Calculations on Mg₆SeS₅ in C2/m, no. 12 with r2SCAN meta-GGA yield a net magnetization of 0.00 μB/atom. With r2SCAN meta-GGA, we obtain for Al₃NdBaO₇ in Cmm2, no. 35 (remark: 4f moments left out) a net magnetization of 0.00 μB/atom. Calculations on Mo₃B in Cmcm, no. 63 with G₀W₀@r²SCAN yield a G0W0 quasiparticle lifetime of electrons 2 eV above the Fermi level of 8.3 fs, a λ_IMFP of electrons at an energy of 2 eV (G0W0) of 2.7 nm, a λ_IMFP of electrons at an energy of 5 eV (G0W0) of 0.9 nm, an inelastic lifetime τ of 2 eV holes in the G0W0 approximation of 7.9 fs and a G0W0 hole inelastic mean free path at 2 eV of 2.1 nm. With r2SCAN meta-GGA, we obtain for ReTa₂ in I4/mmm, no. 139 a calculated VBM–CBM gap of 0.00 eV. In experiments on GaAsO4 (P3121), the formation enthalpy is -240.6 kcal/mol (298 K). With r2SCAN meta-GGA, we obtain for α-quartz-type GaAsO₄ a formation energy per atom of -1.63 eV per atom. Calculations on ZnRu in P4/nmm, no. 129 with r2SCAN meta-GGA yield an RMS Fermi velocity v_F,rms of 3.99 10⁵ m/s, an a-axis plasma frequency of 3.45 eV, a plasma frequency ω_p along b of 3.45 eV and an unscreened plasma frequency along c of 3.25 eV. With r2SCAN meta-GGA, we obtain for NbMnLaCaO₆ in P2₁, no. 4 an atomic volume of 12.8 Å³/atom. With r²SCAN+rVV10, we obtain for BeHgS₂ in I-42d, no. 122 an elastic shear modulus of 34 GPa and a Young's modulus (Y) of 90 GPa.